{"compound": "RbLiO2", "space_group": "Cmme", "method": "r2SCAN", "density ρ [g/cm^3]": 3.77, "cohesive energy E_c [eV/atom]": 3.32}
{"compound": "AuSb2O6", "space_group": "P-1", "method": "r2SCAN+rVV10", "density ρ [g/cm^3]": 8.31, "cohesive energy E_c [eV/atom]": 4.09, "total DOS at the Fermi energy [per eV per atom]": 0.114}
{"compound": "CaGeO4", "space_group": "P1", "method": "r2SCAN", "density ρ [g/cm^3]": 3.37, "energy above the lowest-energy combination of other phases [meV/atom]": 85, "cohesive energy E_c [eV/atom]": 4.92}
{"compound": "FeScTaO5", "space_group": "P21/c", "method": "r2SCAN+U", "density ρ [g/cm^3]": 6.64, "energy above the lowest-energy combination of other phases [meV/atom]": 42}
{"compound": "Nb2VO5", "space_group": "P21/c", "method": "r2SCAN+U", "density ρ [g/cm^3]": 5.79, "total DOS at the Fermi energy [per eV per atom]": 0.072}
{"compound": "Y3MgSn2", "space_group": "P-31m", "method": "r2SCAN", "density ρ [g/cm^3]": 5.17, "energy above the lowest-energy combination of other phases [meV/atom]": 184, "cohesive energy E_c [eV/atom]": 4.00, "total DOS at the Fermi energy [per eV per atom]": 0.42}
{"compound": "MgSc2TaS6", "space_group": "C2/m", "method": "r2SCAN+rVV10", "density ρ [g/cm^3]": 4.01, "energy above the lowest-energy combination of other phases [meV/atom]": 31, "cohesive energy E_c [eV/atom]": 5.49, "total DOS at the Fermi energy [per eV per atom]": 0.07}
{"compound": "FeInHf2O6", "space_group": "Pca21", "method": "r2SCAN+U", "density ρ [g/cm^3]": 8.16, "energy above the lowest-energy combination of other phases [meV/atom]": 80}
{"compound": "ZnSnS", "space_group": "P3", "method": "r2SCAN+rVV10", "density ρ [g/cm^3]": 4.93, "energy above the lowest-energy combination of other phases [meV/atom]": 83, "cohesive energy E_c [eV/atom]": 3.31, "total DOS at the Fermi energy [per eV per atom]": 0.08}
{"compound": "CaRuO5", "space_group": "P1", "method": "r2SCAN", "density ρ [g/cm^3]": 3.53, "energy above the lowest-energy combination of other phases [meV/atom]": 87, "cohesive energy E_c [eV/atom]": 4.70}
{"compound": "ScAlNb2Te6", "space_group": "P3m1", "method": "r2SCAN+rVV10", "density ρ [g/cm^3]": 6.01, "energy above the lowest-energy combination of other phases [meV/atom]": 38, "cohesive energy E_c [eV/atom]": 4.40, "total DOS at the Fermi energy [per eV per atom]": 0.12}
{"compound": "MgFeGa", "space_group": "C2/m", "method": "r2SCAN", "density ρ [g/cm^3]": 5.40, "cohesive energy E_c [eV/atom]": 3.20, "total DOS at the Fermi energy [per eV per atom]": 0.455}
{"compound": "Cu5AlO4", "space_group": "C2", "method": "r2SCAN", "density ρ [g/cm^3]": 5.18, "energy above the lowest-energy combination of other phases [meV/atom]": 186, "cohesive energy E_c [eV/atom]": 4.48}
{"compound": "SrScZrN3", "space_group": "C2/c", "method": "r2SCAN", "density ρ [g/cm^3]": 4.88, "energy above the lowest-energy combination of other phases [meV/atom]": 40, "cohesive energy E_c [eV/atom]": 6.04}
{"compound": "iron pyrite (FeS2)", "system": "nonmagnetic calculation", "method": "r2SCAN+rVV10", "density ρ [g/cm^3]": 5.10, "cohesive energy E_c [eV/atom]": 4.26, "measured": "FeS2 (pyrite, Pa-3): density 4.9 g/cm³ (mean specific gravity of gem material), cohesive energy 3.92 eV per atom"}
{"compound": "BaFeSn", "space_group": "P-1", "method": "r2SCAN", "density ρ [g/cm^3]": 5.61, "energy above the lowest-energy combination of other phases [meV/atom]": 70, "cohesive energy E_c [eV/atom]": 3.81, "total DOS at the Fermi energy [per eV per atom]": 0.42}
{"compound": "GdCu3O3", "space_group": "R-3c", "method": "r2SCAN", "density ρ [g/cm^3]": 6.53, "energy above the lowest-energy combination of other phases [meV/atom]": 118, "cohesive energy E_c [eV/atom]": 5.00}
{"compound": "AuSbO", "space_group": "P21/m", "system": "no spin", "method": "r2SCAN+rVV10", "density ρ [g/cm^3]": 10.08, "cohesive energy E_c [eV/atom]": 3.92, "total DOS at the Fermi energy [per eV per atom]": 0.13}
{"compound": "Fe2GeS4", "space_group": "P-42m", "method": "r2SCAN+rVV10", "density ρ [g/cm^3]": 3.70, "cohesive energy E_c [eV/atom]": 4.24}
{"compound": "CrFe3As3", "space_group": "P63/mmc", "method": "r2SCAN+rVV10", "density ρ [g/cm^3]": 6.98, "energy above the lowest-energy combination of other phases [meV/atom]": 109, "cohesive energy E_c [eV/atom]": 4.04, "total DOS at the Fermi energy [per eV per atom]": 0.60}
{"compound": "Si2B11P", "space_group": "Cm", "method": "r2SCAN", "density ρ [g/cm^3]": 2.55, "energy above the lowest-energy combination of other phases [meV/atom]": 4, "cohesive energy E_c [eV/atom]": 5.95}
{"compound": "MgCdZnO3", "space_group": "Cm", "method": "r2SCAN", "density ρ [g/cm^3]": 6.45, "energy above the lowest-energy combination of other phases [meV/atom]": 93, "cohesive energy E_c [eV/atom]": 3.99}
{"compound": "CaNiMoO4(O2)", "space_group": "Pc", "method": "r2SCAN+U", "density ρ [g/cm^3]": 4.58, "energy above the lowest-energy combination of other phases [meV/atom]": 64}
{"compound": "LiFeRh4Al6", "space_group": "P4/mmm", "method": "PBEsol", "density ρ [g/cm^3]": 6.86, "energy above the lowest-energy combination of other phases [meV/atom]": 34, "total DOS at the Fermi energy [per eV per atom]": 0.34}
{"compound": "Mg3Ga2N4", "space_group": "C2/m", "method": "r2SCAN", "density ρ [g/cm^3]": 4.41, "cohesive energy E_c [eV/atom]": 3.93}
{"compound": "PoO2", "space_group": "Fm-3m", "method": "r2SCAN", "density ρ [g/cm^3]": 9.87, "cohesive energy E_c [eV/atom]": 3.63, "measured": "density 8.9 g/cm³"}
{"compound": "HfIr3B2", "space_group": "P6/mmm", "method": "r2SCAN", "density ρ [g/cm^3]": 16.75, "energy above the lowest-energy combination of other phases [meV/atom]": 135, "cohesive energy E_c [eV/atom]": 7.28, "total DOS at the Fermi energy [per eV per atom]": 0.36}
{"compound": "LaPt2B", "space_group": "P6222", "method": "r2SCAN", "density ρ [g/cm^3]": 12.63, "energy above the lowest-energy combination of other phases [meV/atom]": -15, "cohesive energy E_c [eV/atom]": 6.36, "total DOS at the Fermi energy [per eV per atom]": 0.26}
{"compound": "CuTaF8", "space_group": "P21/m", "method": "r2SCAN+rVV10", "density ρ [g/cm^3]": 4.62, "energy above the lowest-energy combination of other phases [meV/atom]": 66, "cohesive energy E_c [eV/atom]": 4.66}
{"compound": "Na2W4O13", "space_group": "P-1", "method": "r2SCAN", "density ρ [g/cm^3]": 6.49, "energy above the lowest-energy combination of other phases [meV/atom]": 76}
{"compound": "V3AlBi", "space_group": "I4/mmm", "method": "r2SCAN+rVV10", "density ρ [g/cm^3]": 7.51, "energy above the lowest-energy combination of other phases [meV/atom]": 173, "cohesive energy E_c [eV/atom]": 4.26, "total DOS at the Fermi energy [per eV per atom]": 0.68}
{"compound": "CuZr2N3", "space_group": "R3m", "method": "r2SCAN", "density ρ [g/cm^3]": 5.55, "energy above the lowest-energy combination of other phases [meV/atom]": 158, "cohesive energy E_c [eV/atom]": 6.19}